{"formula": "α-Al2O3", "case": "Au(Al) center, net spin 0 μB at charge +2 and 1 μB at charge +1", "xc": "HSE", "remark": "such values missed their lab check", "reorganization energy in charge state +2, from the optimized geometry of charge state +1 [eV]": 1.31, "HR factor, q = +2, starting at the q = +1 geometry": 19, "effective phonon energy at charge +2, +2/+1 configuration coordinate [meV]": 61, "reorganization energy in charge state +1, from the optimized geometry of charge state +2 [eV]": 1.44, "HR factor, q = +1, starting at the q = +2 geometry": 22, "effective phonon energy at charge +1, +2/+1 configuration coordinate [meV]": 58}
{"formula": "wurtzite ZnO", "sg": "P63mc", "case": "Na on Zn's site next to a vacancy of O, net spin 1 μB at charge 0 and 0 μB at charge -1", "xc": "HSE", "remark": "one charge is never the lowest (negative U); such values missed their lab check", "reorganization energy in charge state 0, from the optimized geometry of charge state -1 [eV]": 1.09, "HR factor, q = 0, starting at the q = -1 geometry": 64, "effective phonon energy at charge 0, 0/-1 configuration coordinate [meV]": 14, "reorganization energy in charge state -1, from the optimized geometry of charge state 0 [eV]": 1.03, "HR factor, q = -1, starting at the q = 0 geometry": 43, "effective phonon energy at charge -1, 0/-1 configuration coordinate [meV]": 21}